Calculated properties

[harmonic transition-state theory on RPBE//rev-vdW-DF2] reaction Al(CH3CH(CH2)CH3)2(dmap)* → Al(CH3CH(CH2)CH3)2* + dmap* on Al-terminated θ-CuAl2(001), dmap: 1-dimethylamino-2-propoxide (remark: the barrier may be too low, as DFT didn't follow the whole path; DFT didn't follow the whole path): log10 of the backward rate constant in s⁻¹ (300 °C, per site at unit coverages) = 5.2, log10 of the reaction probability per collision from the gas (300 °C) = -13.3
[harmonic transition-state theory on r2SCAN+rVV10//rev-vdW-DF2] elementary step SiCl2I* → SiCl2* + I* over the silicon-terminated (021) facet of C49-phase TiSi2 (axis convention a < c < b) (remark: the same calculation in rev-vdW-DF2 missed its lab check on barriers): log10 of the backward rate constant in s⁻¹ (300 °C, per site at unit coverages) = 2.5
[harmonic transition-state theory on RPBE//rev-vdW-DF2] IrF6* + AlCl3* → IrF5* + AlCl3F* on IrAl(110) (Al/Ir termination) (remark: only an estimate, as no saddle converged): log10 of the backward rate constant in s⁻¹ (300 °C, per site at unit coverages) = -16.3
[harmonic transition-state theory on r2SCAN+rVV10//rev-vdW-DF2] the reaction AlH(CH3)2Cl* + Rh(PF3)2* → Al(CH3)2Cl* + RhH(PF3)2* on Al/Rh-terminated RhAl(110) (remark: the same calculation in rev-vdW-DF2 missed its lab check on barriers; the barrier may be far too high, as the path may not begin at the reactant's lowest pose; only an estimate, as no saddle converged): log10 of the backward rate constant in s⁻¹ (300 °C, per site at unit coverages) = 2.1
[harmonic transition-state theory on rev-vdW-DF2] RhH(PF3)* dissociation to Rh(PF3)* + H* at the (111) surface of rhodium (remark: this method missed its lab check on barriers): log10 of the backward rate constant in s⁻¹ (300 °C, per site at unit coverages) = 13.1
[harmonic transition-state theory on r2SCAN+rVV10//rev-vdW-DF2] SiFI(ads) → SiI(ads) + F(ads) on Si-terminated IrSi(011) (axes b < a < c) (remark: the same calculation in rev-vdW-DF2 missed its lab check on barriers; an adsorbate has partly split): log10 of the backward rate constant in s⁻¹ (300 °C, per site at unit coverages) = 8.4
[harmonic transition-state theory on optB88-vdW//rev-vdW-DF2] Ti(NH2)(HI)I2(ads) → Ti(NH2)I2(ads) + HI(ads) on mixed-terminated (N/Ti) TiN(100) (remark: the same calculation in rev-vdW-DF2 missed its lab check on barriers; the path may not begin at the reactant's pose): log10 of the backward rate constant in s⁻¹ (300 °C, per site at unit coverages) = 11.9
[harmonic transition-state theory on RPBE//rev-vdW-DF2] reaction Mo(CO)6* → Mo(CO)5* + CO* on Si-terminated tetragonal MoSi2(112) precovered with 2.4 Cl per nm², lateral cell area: 1.65 nm²: log10 of the backward rate constant in s⁻¹ (300 °C, per site at unit coverages) = -1.8, log10 of the reaction probability per collision from the gas (300 °C, if the layer doesn't block it) = -24.9
[harmonic transition-state theory on RPBE//rev-vdW-DF2] the reaction Ti(CH3)2Cp2* → Ti(CH2)(CH3)Cp2* + H* on Si-terminated TiSi(210) (axes b < c < a) (remark: the barrier may be too low, as DFT didn't follow the whole path): log10 of the backward rate constant in s⁻¹ (300 °C, per site at unit coverages) = 6.1, log10 of the reaction probability per collision from the gas (300 °C) = -17.5
[harmonic transition-state theory on optB88-vdW//rev-vdW-DF2] surface step HI* + Cl* → HCl* + I* on an Mo(110) slab carrying 8.9 preadsorbed Cl atoms per nm², lateral cell area: 1.12 nm² (remark: the same calculation in rev-vdW-DF2 missed its lab check on clean surfaces' barriers; the layer rearranges into a higher form than its reference, and a lower one may exist): log10 of the backward rate constant in s⁻¹ (300 °C, per site at unit coverages) = 4.7
[harmonic transition-state theory on rev-vdW-DF2] CH3C(CH2)N* dissociation to CH2C(CH2)N* + H* on the NiSi(111) surface exposing both Ni and Si (remark: this method missed its lab check on barriers; the surface itself rearranges): log10 of the backward rate constant in s⁻¹ (300 °C, per site at unit coverages) = 1.4
[harmonic transition-state theory on rev-vdW-DF2] surface reaction CHC_ads → CH_ads + C_ads at the Si-terminated (10-12) surface of TaSi2 (remark: this method missed its lab check on barriers; the surface itself rearranges): log10 of the backward rate constant in s⁻¹ (300 °C, per site at unit coverages) = 7.3
[harmonic transition-state theory on r2SCAN+rVV10//rev-vdW-DF2] splitting of chemisorbed SiI3CH3 into adsorbed SiI2CH3 and an iodine adatom on Si-terminated NbSi2(10-12) (remark: the same calculation in rev-vdW-DF2 missed its lab check on barriers): log10 of the backward rate constant in s⁻¹ (300 °C, per site at unit coverages) = -3.0, log10 of the reaction probability per collision from the gas (300 °C) = -0.8
[harmonic transition-state theory on rev-vdW-DF2] the reaction RuOF4* + BH2* → RuOF3* + BH2F* on Ru(0001) (remark: this method missed its lab check on barriers; a bond is so stretched that an adsorbate may be little more than its pieces): log10 of the backward rate constant in s⁻¹ (300 °C, per site at unit coverages) = -5.5
[harmonic transition-state theory on RPBE//rev-vdW-DF2] CH2CH* → CH2* + CH* on Si-terminated PtSi(011) (b < a < c) (remark: the surface itself rearranges): log10 of the backward rate constant in s⁻¹ (300 °C, per site at unit coverages) = 6.1
[harmonic transition-state theory on r2SCAN+rVV10//rev-vdW-DF2] dissociation step *Ir(CH2CHCH2)(CO)3 → *Ir(CH2CHCH2)(CO)2 + *CO on the (111) facet of Ir (remark: the same calculation in rev-vdW-DF2 missed its lab check on barriers; it probably has a faster way to split): log10 of the backward rate constant in s⁻¹ (300 °C, per site at unit coverages) = 4.2, log10 of the reaction probability per collision from the gas (300 °C) = 0.0